formula	space group	theory	remark	result
Na2In3Br2Cl3	Cm	BLYP	doubtful	reciprocal of the direction-averaged inverse hole effective mass 1.953 mₑ
CsRb5Cl2Br4	#12	r²SCAN+D3(BJ)	-	reciprocal of the direction-averaged inverse hole effective mass 1.814 mₑ; Cs3ClBr2–Rb3ClBr2 mixing energy (Immm endmembers as reference) 2.680 meV/atom
tin nitride (Sn3N4)	#62	PBEsol	doubtful	reciprocal of the direction-averaged inverse hole effective mass 0.730 mₑ
RuAuF6	#148	r²SCAN+rVV10	not the ground state; doubtful: the gap is so narrow that the bands may be inverted	reciprocal of the direction-averaged inverse hole effective mass 0.731 mₑ
Cs2HgSnS4	C2	r2SCAN	doubtful: two programs disagree under PBEsol	reciprocal of the direction-averaged inverse hole effective mass 2.550 mₑ
Sr5Se4Te	#71	PBEsol	-	reciprocal of the direction-averaged inverse hole effective mass 0.423 mₑ; modulus of rigidity (Hill average) 27.36 GPa; modulus of elasticity (Hill average) 67.70 GPa; Voigt-Reuss-Hill Poisson ratio ν_VRH 0.237; longitudinal sound velocity vl (polycrystalline) 4.101 km s⁻¹
Al2B2AsBi3	#5	r2SCAN	doubtful: the gap is so narrow that the bands may be inverted	reciprocal of the direction-averaged inverse hole effective mass 0.043 mₑ
HfZr3O8	#6	AM05	-	reciprocal of the direction-averaged inverse hole effective mass 1.156 mₑ
KLiTa2O6	#25	TASK	doubtful	reciprocal of the direction-averaged inverse hole effective mass 1.667 mₑ
Cs3Rb3Cl2Br4	#5	HSE12	doubtful	reciprocal of the direction-averaged inverse hole effective mass 1.969 mₑ
BaSn2O3	#74	HLE16	-	reciprocal of the direction-averaged inverse hole effective mass 0.747 mₑ
BaBO3	#1	mBEEF	doubtful	reciprocal of the direction-averaged inverse hole effective mass 3.857 mₑ